First-principles data

| Formula | Space group | Theory | Remark | Average potential for lithium uptake down to 1.5 V in the random phase approximation [V] |
|---|---|---|---|---|
| Co3(BO3)2 | Pnnm | the RPA on a reaction (on r²SCAN's orbitals, with some energies from r²SCAN+U) | from its rivals | 2.38 |